First-principles data

revPBE predicts that HfN₂Ti in P4/mmm, #123 has a formation energy per atom of -1.78 eV/atom.

MS2 gives HfO₈Si₂Ti in I4̄m2, #119 (remark: doubtful: it includes the strain energy of another functional's geometry) a formation energy per atom of -3.15 eV/atom.

MACE-MPA-0 (machine-learned potential) gives Cd2SeTe in P3m1 a formation energy per atom of -0.55 eV/atom.

DFT (PBEsol) gives CuMgP₂Sr in P3m1, #156 a formation energy per atom of -0.66 eV/atom.

DFT (PBE) predicts that GaAl2PAs2 in Imm2 has a formation energy per atom of -0.47 eV/atom.

DFT-LDA gives PSe₄V in P6̄m2, #187 (remark: doubtful) a formation energy per atom of -0.25 eV/atom.

r2SCAN meta-GGA predicts that CaO₃Ti in Cmcm, #63 has a formation energy per atom of -3.48 eV/atom. Measurements on CaO3Ti (Pnma) find a formation enthalpy of -1660.6 kJ/mol (298 K).

DFT (PBE) gives Co₆NiPd in Pm, #6 (remark: doubtful: it includes the strain energy of another functional's geometry) a formation energy per atom of 0.08 eV/atom.